DFT results

DFT-PBEsol run on Ba3Fe2PbO9 [P-3m1, No. 164] finished: ΔHf = -1.94 eV/atom
DFT-r2SCAN run on ordered In0.8Al0.2P0.8Sb0.2 [I-4m2, No. 119] (remark: doubtful: it includes the strain energy of another functional's geometry) finished: ΔHf = -0.37 eV/atom
PBEsol+D3 run on BaBiSbO4 [C2/m, No. 12] (remark: doubtful: it includes the strain energy of another functional's geometry) finished: ΔHf = -1.82 eV/atom
DFT-r2SCAN run on Al4PAsSb2 [Cm] finished: ΔHf = -0.43 eV/atom
r²SCAN+SOC run on Y6Cu4AgAu [I4/mmm, No. 139] finished: ΔHf = -0.38 eV/atom
DFT-PBEsol run on La5ScAs2S [Cm, No. 8] finished: ΔHf = -1.08 eV/atom
DFT-HSE06 run on YAgTiS4 [Imma, No. 74] finished: ΔHf = -1.47 eV/atom
MACE-MPA-0 (machine-learned potential) run on LaAgOSe [P4/nmm, No. 129] finished: ΔHf = -2.09 eV/atom
PET-OMat-S (machine-learned potential) run on ordered TaPtAl0.25In0.75 [P-43m, No. 215] finished: ΔHf = -0.45 eV/atom
DFT (LDA) run on Sr2MgP2 [Cmc21] (remark: doubtful: it includes the strain energy of another functional's geometry) finished: ΔHf = -1.13 eV/atom
MACE-MPA-0 (machine-learned potential) run on Ta3W3Mo [R3m, No. 160] finished: ΔHf = -0.09 eV/atom
rVV10 run on Sn3Cl8 [P21/c] finished: ΔHf = -1.16 eV/atom